Calculated properties

compound  method  interfacial energy [J/m2]
Ti2Pd on top of AlGaN2 (10-10)  r2SCAN  0.22
LaB6 on c-BN(110)  r2SCAN  4.05
Ni3Si on Si(110)  r2SCAN  0.65
TaSn2 on top of GaAs (110)  r2SCAN  0.81
ErAs on top of H-terminated diamond (111)  r2SCAN  1.10
AuSb2 on 6H-SiC(000-1)  r2SCAN  1.63
Tl on top of In2AsP (110)  r2SCAN  0.50
ErSi on top of Si (001), with Be segregated at the interface  r2SCAN  1.12
YIn on GaAs(001)  r2SCAN  -1.22
Ta2C on top of ZnS (001)  r2SCAN  0.41
V5Si3 on top of Si (110), with Ti segregated at the interface  r2SCAN  0.97
ScGa on top of GaN (0001)  r2SCAN  -0.43
HfW2 on top of CdS (10-10)  r2SCAN  0.53
CoSi2 on O-terminated diamond(001)  r2SCAN  -1.59
PtAl2 on top of AlN (000-1)  r2SCAN  2.02
Hf2Ga3 on top of ZnO (0001)  r2SCAN  -3.25
Sn on top of Si (111)  r2SCAN  0.49
CoGa on top of GaN (000-1)  r2SCAN  0.97
YIr2 on H-terminated diamond(001)  r2SCAN  1.96
VNi3 on AlGaN2(10-10)  r2SCAN  1.94
α-FeSi2 on top of AlN (10-10)  r2SCAN  2.53
V on top of AlN (10-10)  r2SCAN  2.21
Au on top of AlAs (110)  r2SCAN  0.57
Bi on top of GaN (10-10)  r2SCAN  1.61
ScPt on top of AlN (0001)  r2SCAN  1.79
Mo2B on top of O-terminated diamond (001)  r2SCAN  -0.93
In on top of N-terminated diamond (110)  r2SCAN  5.78
OsO2 on 6H-SiC(0001)  r2SCAN  -2.94
Hf3Si2 on top of Si (001)  r2SCAN  1.18
ScIn3 on top of InAlP2 (001)  r2SCAN  0.06
Ni3Si on top of Si (001), with Ga segregated at the interface  r2SCAN  0.76
MgB2 on AlGaN2(0001)  r2SCAN  1.19